Computed values

- amorphous InGaZnO4 (cooled at 3 K/ps), O atom (bonded to 2 In, 1 Ga and 1 Zn; 3.49 Å from the defect) at an O vacancy (charge 0; the missing O was bonded to 1 Ga and 3 Zn; nearest metals Ga at 1.6 Å, Zn at 1.8 Å, Zn at 1.8 Å, Zn at 3.1 Å and Ga at 3.4 Å): HSE06 on r2SCAN geometries (remark: such values missed their lab check; a learned potential made the glass; the sign means little, as η is near 1) ¹⁷O quadrupole coupling C_Q (eQV_zz/h) 2.36 MHz